Crystal; Space group; Theory; Remark; Photon energy hν at the 1 per micron onset of direct absorption [eV]; Calculated absorption edge offset above Eg [eV]; Photon energy hν at the 10 per micron onset of direct absorption [eV]; Direct absorption coefficient at 589 nm [per μm]; Ideal solar cell efficiency η (thickness L = 0.5 μm, direct absorption) [%]
Cl₃FK₂Ni; Immm; r2SCAN+U shifted to the HSE06 gap; -; 4.87; 0.12; 4.91; 0.00; 0.0
C₁₀H₁₅N₉Zn; P-1; r2SCAN+rVV10 shifted to the HSE06 gap; -; 3.21; 0.04; 3.74; 0.00; 2.7
Fr3LaF6; C2/m; r2SCAN shifted to the HSE06 gap with spin–orbit coupling; -; 7.49; 0.67; 8.39; 0.00; 0.0
ordered Hg₀.₂₅Cd₀.₇₅Cl₂; R-3m; r2SCAN+rVV10 shifted to the HSE06 gap; -; 4.35; 0.58; 5.24; 0.00; 0.0
CsNdSnS4; P21/m; r2SCAN+rVV10 shifted to the HSE06 gap; 4f levels left out; 3.49; 0.45; 4.06; 0.00; 1.5
TlCaBiCl6; P-31c; r2SCAN+rVV10 shifted to the HSE06 gap; -; 4.48; 0.08; 4.78; 0.00; 0.0
C₆H₁₆Cl₄N₂Pb; P2₁/c; r2SCAN+rVV10 shifted to the HSE06 gap; -; 3.87; 0.00; 4.72; 0.00; 0.1
Ni2Fe3Nb(PO4)6; R3; r2SCAN+U shifted to the HSE06 gap; -; 4.18; 0.13; 4.35; 0.00; 0.0